DFT results

1. monoclinic zirconium dioxide in P2_1/c, no. 14, oxygen monovacancy (V_O), charge -1, spin 1/2, on the O site with 4 Zr at a mean 2.21 Å, about C1 symmetry, nucleus: Zr with 6 O at 2.11 to 2.22 Å, 3.31 Å from the atom with the most spin: r2SCAN on HSE06 geometries (remark: hardly checked against measurements for such a metal; much of the isotropic part may be the PAW potential's error; the isotropic part is numerically unsure by about 3 MHz; the orbital term is left out, and may be large; the isotropic part lacks core polarization; in a test radical the isotropic part was over 25% off the all-electron value) a_iso(⁹¹Zr) 23.3 MHz